- Co3Tl2O8 (space group C2/m): HSE (remark: doubtful) calculated band gap 0.46 eV
- Pb4CdS5 (space group Immm): vdW-DF2 calculated band gap 0.73 eV